formula & system & theory & remark & layer-resolved density of states at EF for cation layer 1 [per eV per cation] & layer-resolved density of states at EF for cation layer 2 [per eV per cation] & layer-resolved density of states at EF for cation layer 3 [per eV per cation] & layer-resolved density of states at EF for cation layer 4 [per eV per cation] & layer-resolved density of states at EF for cation layer 5 [per eV per cation] & layer-resolved density of states at EF for cation layer 6 [per eV per cation] \\
\hline
ferroelectric t-PbTiO₃(001) (P4mm) between (001)-oriented palladium plates with no voltage across them & 16 cation planes thick, ending in TiO2 below and PbO above, fcc Pd strained to fit the film, abrupt single-domain model, polarized toward the top interface, planes counted from the interface that the polarization points away from & r2SCAN+rVV10 & not checked against measurements & 0.055 & 0.0042 & 0.0012 & 0.00011 & 3e-05 & 4.2e-06 \\
(111)-oriented polar orthorhombic ZrO₂ (space group Pca2_1) between short-circuited (0001)-oriented titanium electrodes & 6 cation planes thick, hcp Ti strained to fit the film, single domain, polarization counted from cubic fluorite, planes counted from the interface that the polarization points away from & r2SCAN+rVV10 & not checked against measurements; the electrode is strained by up to 7.4%; an electrode reconstructed; an interface reacted & 0.14 & 0.0061 & 0.00041 & 0.00071 & 0.013 & 0.21 \\
(001)-oriented polar orthorhombic ZrO₂ (space group Pca2_1) between short-circuited (110)-oriented vanadium electrodes & 8 cation planes thick, bcc V strained to fit the film, abrupt single-domain model, polarization counted from cubic fluorite, planes counted from the interface that the polarization points away from & r2SCAN+rVV10 & not checked against measurements & 0.15 & 0.014 & 0.0014 & 0.00054 & 0.0019 & 0.021 \\
ferroelectric orthorhombic (Pca2_1) Hf₀.₅Zr₀.₅O₂(001) sandwiched between short-circuited Si-terminated MoSi₂(001) electrodes & 8 cation planes thick, ordered alloy, tetragonal MoSi2 strained to fit the film, abrupt single-domain model, polarization counted from cubic fluorite, polarized from bottom to top, with one O moved from the film's outermost layer into the electrode at the bottom interface, one per 53 Å², neutral cell, planes counted from the interface that the polarization points away from & r2SCAN+rVV10 & not checked against measurements & 0.034 & 0.0012 & 9.2e-05 & 9.9e-06 & 3.2e-05 & 0.00037 \\
a shorted capacitor of wurtzite Al0.67Sc0.33N (0001) between Ti-ended TiN(111) electrodes & 8 cation planes thick, ordered alloy with zigzag chains of the rarer cation, rock-salt TiN strained to fit the film, single domain, with 1/3 N added for each outermost cation at its top interface, polarized away from the top interface, planes counted from the interface that the polarization points away from & r2SCAN+rVV10 & not checked against measurements; the electrode is strained by up to 5.6%; an interface reacted & 0.027 & 0.0067 & 0.0015 & 0.00021 & 0.00023 & 0.0013 \\
(001)-oriented polar orthorhombic Hf₀.₅Zr₀.₅O₂ (space group Pca2_1) between short-circuited (110)-oriented tungsten electrodes & 8 cation planes thick, ordered alloy, bcc W strained to fit the film, abrupt single-domain model, polarization counted from cubic fluorite, with 1/6 O removed for each outermost cation at its top interface, polarized away from the top interface, planes counted from the interface that the polarization points away from & r2SCAN+rVV10 & not checked against measurements & 0.12 & 0.0064 & 0.00031 & 2.6e-05 & 5e-05 & 0.00060 \\
a shorted capacitor of polar (Pca21) HfO2 (001) between N-ended MoN(0001) electrodes & 8 cation planes thick, NiAs-type MoN strained to fit the film, abrupt single-domain model, polarization counted from cubic fluorite, polarity named as it started, planes counted from the interface that the polarization points away from & r2SCAN+rVV10 & not checked against measurements; the electrode is strained by up to 5.7%; the film didn't stay uniform, so its phase and any polarization are only the starting ones; an electrode reconstructed & 0.013 & 0.00054 & 6.4e-05 & 5.4e-06 & 1.1e-05 & 0.00013 \\
a shorted capacitor of polar (Pca21) Hf0.5Zr0.5O2 (001) between TaN(001) electrodes & 8 cation planes thick, ordered alloy, rock-salt TaN strained to fit the film, abrupt single-domain model, polarization counted from cubic fluorite, planes counted from the interface that the polarization points away from & r2SCAN+rVV10 & not checked against measurements; the electrode is strained by up to 6.9% & 0.032 & 0.0015 & 0.00015 & 3e-05 & 0.00012 & 0.0015 \\
(001)-oriented polar orthorhombic Hf₀.₅Zr₀.₅O₂ (space group Pca2_1) between short-circuited (110)-oriented platinum electrodes & 8 cation planes thick, ordered alloy, fcc Pt strained to fit the film, abrupt single-domain model, polarization counted from cubic fluorite, polarized from bottom to top, with one O moved from the film's outermost layer into the electrode at the top interface, one per 79 Å², neutral cell, planes counted from the interface that the polarization points away from & r2SCAN+rVV10 & not checked against measurements; the electrode is strained by up to 5.7%; an electrode reconstructed; the defect is spread over several sites & 0.035 & 0.0029 & 0.00016 & 1.3e-05 & 1.8e-05 & 0.00022 \\
parallel-plate capacitor of wurtzite-type Al₀.₆₇Sc₀.₃₃N(0001) with both Ir(111) plates grounded & 8 cation planes thick, ordered alloy with zigzag chains of the rarer cation, fcc Ir strained to fit the film, abrupt single-domain model, planes counted from the interface that the polarization points away from & r2SCAN+rVV10 & not checked against measurements & 0.031 & 0.0033 & 0.00037 & 7.9e-05 & 0.00022 & 0.00090 \\
short-circuited Ni/o-ZrO₂/Ni heterostructure (polar Pca2_1 phase, all layers (111)-oriented) & 6 cation planes thick, fcc Ni strained to fit the film, abrupt single-domain model, polarization counted from cubic fluorite, planes counted from the interface that the polarization points away from & r2SCAN+rVV10 & not checked against measurements & 0.037 & 0.0023 & 0.00016 & 0.00018 & 0.0030 & 0.063 \\
FE BaTiO₃ (tetragonal, P4mm, (001) orientation) between the Ir-terminated faces of two IrAl(001) electrodes shorted together & 16 cation planes thick, ending in TiO2 below and BaO above, CsCl-type IrAl strained to fit the film, abrupt single-domain model, polarized toward the top interface, planes counted from the interface that the polarization points away from & r2SCAN+rVV10 & not checked against measurements; the electrode is strained by up to 6.2% & 0.12 & 0.0053 & 0.0044 & 8.6e-05 & 0.00019 & 2.6e-06 \\
FE KNbO₃ (tetragonal, P4mm, (001) orientation) between the Ru-terminated faces of two RuAl(001) electrodes shorted together & 17 cation planes thick, ending in KO, CsCl-type RuAl strained to fit the film, abrupt single-domain model, planes counted from the interface that the polarization points away from & r2SCAN+rVV10 & not checked against measurements; the electrode is strained by up to 5.8% & 0.034 & 0.088 & 0.0014 & 0.0088 & 9.3e-05 & 0.0017 \\
parallel-plate capacitor of wurtzite-type AlN(0001) with both Al(111) plates grounded & 8 cation planes thick, fcc Al strained to fit the film, abrupt single-domain model, polarized from bottom to top, with one N moved from the film's outermost layer into the electrode at the bottom interface, one per 58 Å², neutral cell, planes counted from the interface that the polarization points away from & r2SCAN+rVV10 & not checked against measurements; an electrode reconstructed & 0.0053 & 0.00051 & 5e-05 & 8.7e-06 & 3.5e-05 & 0.00030 \\
ferroelectric t-KNbO₃(001) (P4mm) between (001)-oriented silver plates with no voltage across them & 17 cation planes thick, ending in KO, fcc Ag strained to fit the film, abrupt single-domain model, planes counted from the interface that the polarization points away from & r2SCAN+rVV10 & not checked against measurements & 0.0050 & 0.0085 & 0.0012 & 0.0015 & 0.00064 & 0.00031 \\
parallel-plate capacitor of wurtzite-type AlN(0001) with both Au(111) plates grounded & 8 cation planes thick, fcc Au strained to fit the film, abrupt single-domain model, planes counted from the interface that the polarization points away from & r2SCAN+rVV10 & not checked against measurements; the electrode is strained by up to 6.6% & 0.0020 & 0.00076 & 5.7e-05 & 9e-06 & 7.1e-05 & 0.00025 \\
(001)-oriented polar orthorhombic Hf₀.₅Zr₀.₅O₂ (space group Pca2_1) between short-circuited (110)-oriented molybdenum electrodes & 8 cation planes thick, ordered alloy, bcc Mo strained to fit the film, abrupt single-domain model, polarization counted from cubic fluorite, polarized from bottom to top, with one O moved from the film's outermost layer into the electrode at the top interface, one per 79 Å², neutral cell, planes counted from the interface that the polarization points away from & r2SCAN+rVV10 & not checked against measurements & 0.090 & 0.0054 & 0.00028 & 2.5e-05 & 6e-05 & 0.00072 \\
(0001)-oriented wurtzite Al₀.₆₇Sc₀.₃₃N between short-circuited silicon-terminated CoSi₂(111) electrodes & 8 cation planes thick, ordered alloy with zigzag chains of the rarer cation, fluorite-type CoSi2 strained to fit the film, abrupt single-domain model, polarized from bottom to top, with one N moved from the film's outermost layer into the electrode at the bottom interface, one per 83 Å², neutral cell, planes counted from the interface that the polarization points away from & r2SCAN+rVV10 & not checked against measurements; an electrode reconstructed & 0.022 & 0.0015 & 0.00018 & 4.1e-05 & 0.00010 & 0.00088 \\
a shorted capacitor of polar (Pca21) Hf0.5Zr0.5O2 (001) between Hf(0001) electrodes & 8 cation planes thick, ordered alloy, hcp Hf strained to fit the film, abrupt single-domain model, polarization counted from cubic fluorite, planes counted from the interface that the polarization points away from & r2SCAN+rVV10 & not checked against measurements; the electrode is strained by up to 5.1% & 0.085 & 0.0039 & 0.00047 & 5.5e-05 & 0.00014 & 0.0019 \\
(0001)-oriented wurtzite AlN between short-circuited (110)-oriented IrAl electrodes & 8 cation planes thick, CsCl-type IrAl strained to fit the film, abrupt single-domain model, polarized from bottom to top, with one N moved from the film's outermost layer into the electrode at the top interface, one per 83 Å², neutral cell, planes counted from the interface that the polarization points away from & r2SCAN+rVV10 & not checked against measurements; the electrode is strained by up to 5.8% & 0.0050 & 0.00064 & 6.6e-05 & 3.8e-05 & 0.00017 & 0.0022 \\
a shorted capacitor of tetragonal (P4mm) PbTiO3 (001) between Ni-ended NiAl(001) electrodes & 17 cation planes thick, ending in TiO2, CsCl-type NiAl strained to fit the film, abrupt single-domain model, planes counted from the interface that the polarization points away from & r2SCAN+rVV10 & not checked against measurements & 0.024 & 0.00099 & 0.00090 & 5.7e-05 & 2.7e-05 & 1e-05 \\
a shorted capacitor of wurtzite ZnO (0001) between Ru(0001) electrodes & 8 cation planes thick, hcp Ru strained to fit the film, abrupt single-domain model, planes counted from the interface that the polarization points away from & r2SCAN+rVV10 & not checked against measurements & 0.021 & 0.0049 & 0.0025 & 0.0013 & 0.00095 & 0.0022 \\
a shorted capacitor of wurtzite AlN (0001) between MoSi2(110) electrodes & 8 cation planes thick, tetragonal MoSi2 strained to fit the film, abrupt single-domain model, polarized from bottom to top, with one N moved from the film's outermost layer into the electrode at the bottom interface, one per 75 Å², neutral cell, planes counted from the interface that the polarization points away from & r2SCAN+rVV10 & not checked against measurements; an electrode reconstructed & 0.0050 & 0.00027 & 2.7e-05 & 1e-05 & 4.6e-05 & 0.00060 \\
parallel-plate capacitor of wurtzite-type Al₀.₆₇Sc₀.₃₃N(0001) with both Pt(111) plates grounded & 8 cation planes thick, ordered alloy with zigzag chains of the rarer cation, fcc Pt strained to fit the film, abrupt single-domain model, planes counted from the interface that the polarization points away from & r2SCAN+rVV10 & not checked against measurements & 0.022 & 0.0027 & 0.00034 & 8.6e-05 & 0.00033 & 0.00080 \\
(001)-oriented polar orthorhombic ZrO₂ (space group Pca2_1) between short-circuited (111)-oriented silver electrodes & 8 cation planes thick, fcc Ag strained to fit the film, abrupt single-domain model, polarization counted from cubic fluorite, planes counted from the interface that the polarization points away from & r2SCAN+rVV10 & not checked against measurements; the electrode is strained by up to 5.3% & 0.0086 & 0.00057 & 3.7e-05 & 5.8e-06 & 4.4e-05 & 0.00058 \\
parallel-plate capacitor of wurtzite-type Zn₀.₆₇Mg₀.₃₃O(0001) with both Ir(111) plates grounded & 8 cation planes thick, ordered alloy with zigzag chains of the rarer cation, fcc Ir strained to fit the film, abrupt single-domain model, planes counted from the interface that the polarization points away from & r2SCAN+rVV10 & not checked against measurements & 0.046 & 0.0022 & 0.00035 & 7.5e-05 & 5.9e-05 & 0.00066 \\
parallel-plate capacitor of wurtzite-type AlN(0001) with both Pt(111) plates grounded & 12 cation planes thick, fcc Pt strained to fit the film, abrupt single-domain model, planes counted from the interface that the polarization points away from & r2SCAN+rVV10 & not checked against measurements; an electrode reconstructed & 0.0068 & 0.0012 & 0.00014 & 1.4e-05 & 1.9e-06 & 7.6e-07 \\
ferroelectric t-PbTiO₃(001) (P4mm) between (001)-oriented silver plates with no voltage across them & 17 cation planes thick, ending in TiO2, fcc Ag strained to fit the film, abrupt single-domain model, planes counted from the interface that the polarization points away from & r2SCAN+rVV10 & not checked against measurements; the electrode is strained by up to 5.0% & 0.026 & 0.0034 & 0.0029 & 0.00012 & 0.00010 & 1.9e-05 \\
FE PbTiO₃ (tetragonal, P4mm, (001) orientation) between the Co-terminated faces of two CoAl(001) electrodes shorted together & 17 cation planes thick, ending in PbO, CsCl-type CoAl strained to fit the film, abrupt single-domain model, planes counted from the interface that the polarization points away from & r2SCAN+rVV10 & not checked against measurements & 0.17 & 0.061 & 0.0096 & 0.0027 & 0.00046 & 0.00014 \\
a shorted capacitor of polar (Pca21) Hf0.5Zr0.5O2 (001) between O-ended RuO2(100) electrodes & 8 cation planes thick, ordered alloy, rutile RuO2 strained to fit the film, abrupt single-domain model, polarization counted from cubic fluorite, polarized from bottom to top, with one O moved from the film's outermost layer into the electrode at the bottom interface, one per 79 Å², neutral cell, planes counted from the interface that the polarization points away from & r2SCAN+rVV10 & not checked against measurements; the film became distorted at an interface & 0.046 & 0.0030 & 0.00030 & 2.2e-05 & 1.3e-05 & 0.00015 \\
wurtzite GaN(0001) sandwiched between short-circuited N-terminated WN(0001) electrodes & 8 cation planes thick, NiAs-type WN strained to fit the film, abrupt single-domain model, planes counted from the interface that the polarization points away from & r2SCAN+rVV10 & not checked against measurements; an electrode reconstructed & 0.016 & 0.0026 & 0.00064 & 0.00029 & 0.00052 & 0.0016 \\
short-circuited metal-ferroelectric-metal capacitor of P4mm KNbO₃(001) with SrO-terminated SrRuO₃(001) as the metal & 17 cation planes thick, ending in NbO2, cubic perovskite SrRuO3 strained to fit the film, abrupt single-domain model, planes counted from the interface that the polarization points away from & r2SCAN+rVV10 & not checked against measurements & 0.041 & 0.00093 & 0.0026 & 5.2e-05 & 0.0026 & 0.00010 \\